Pd6AgGa (P4/mmm) by r²SCAN -> per-atom electron population of the occupied Ga(4p) states 2.0, band center ε_4p − EF of occupied Ga states -3.92 eV
Ga₄Zn₅Mg₂ (Immm, no. 71) by r²SCAN -> per-atom electron population of the occupied Zn(3d) states 10, band center ε_3d − EF of occupied Zn states -7.95 eV, per-atom electron population of the occupied Ga(4s) states 1.4, band center ε_4s − EF of occupied Ga states -6.41 eV, per-atom electron population of the occupied Ga(4p) states 2.9, band center ε_4p − EF of occupied Ga states -3.64 eV